{"formula": "intermetallic W6Mo", "sg": "R-3", "case": "(11-20) surface plane, 6.0 Å film", "xc": "PW91", "remark": "doubtful: it includes the strain energy of another functional's geometry", "surface energy per unit area [J/m2]": 3.74}
{"formula": "CrSi", "sg": "P213", "case": "(001) surface, 6.8 Å film", "xc": "DFT-LDA", "remark": "doubtful: it includes the strain energy of another functional's geometry", "surface energy per unit area [J/m2]": 2.53}
{"formula": "BC7Li8", "sg": "C2/m", "case": "far pair", "xc": "PBE0@PBE", "remark": "doubtful", "computed largest gap near E_F [eV]": 2.261}
{"formula": "AlInO3", "sg": "R3c", "xc": "MACE-MPA-0 (machine-learned potential)", "lowest zone-center optical phonon frequency (negative if imaginary) [cm^-1]": 139.5}
{"formula": "C2SiSn", "sg": "P63mc", "case": "(11-20) surface plane, 5.0 Å film", "xc": "RPBE", "remark": "doubtful: it includes the strain energy of another functional's geometry", "surface energy per unit area [J/m2]": 1.59}
{"formula": "NbSSe", "sg": "R3m", "case": "sheet, 1 layer", "xc": "PBE+D3(BJ)", "cleavage energy E_cl [J/m2]": 0.58}
{"formula": "scandium indium nitride (ScInN2)", "sg": "R-3m", "case": "(11-20) surface plane, 14.8 Å film", "xc": "HSE06 hybrid DFT", "ionization energy [eV]": 4.62}
{"formula": "FePd", "sg": "P63/mmc", "case": "(10-10) surface, 7.0 Å film", "xc": "r2SCAN+rVV10", "work function [eV]": 4.91}
{"formula": "hcp iron", "sg": "P63/mmc", "case": "(0001) surface plane, 21.1 Å film", "xc": "SevenNet-l3i5 (machine-learned potential)", "surface energy per unit area [J/m2]": 1.98, "experiment": "Fe (phase not stated): mean surface energy 2 J/m² (at elevated temperature)"}
{"formula": "CdZn6O7", "sg": "C2/m", "case": "N substituting for O (site 1 of 4), 7.14% N", "xc": "DFT (PBE)", "remark": "doubtful", "total spin magnetic moment of the cell [μB]": 0.347, "maximum atom-resolved spin moment [μB]": 0.093}
{"formula": "hexagonal yttrium disilicide", "case": "(11-20) surface plane, 4.1 Å film", "xc": "DFT (PBE)", "remark": "doubtful: it includes the strain energy of another functional's geometry", "surface energy per unit area [J/m2]": 0.88}
{"formula": "La2AlGaO6", "sg": "C2/m", "xc": "MACE-MPA-0 (machine-learned potential)", "atomic volume [Å3/atom]": 11.6}